First-principles data

At the binary-encounter-Bethe (BEB) theory on G0W0 levels//ωB97X-D3(BJ) level, gaseous SiH2(NHtBu) (name: (tert-butylamido)dihydridosilicon) (remark: not checked against measurements) shows a σ_ion (total, electron impact, 50 eV) of 17.7 Å², a σ_ion (total, electron impact, 70 eV) of 18.5 Å², a σ_ion (total, electron impact, 100 eV) of 17.8 Å², a σ_ion (total, electron impact, 200 eV) of 13.8 Å², a σ_ion (total, electron impact, 500 eV) of 7.94 Å² and a σ_ion (total, electron impact, 1000 eV) of 4.78 Å².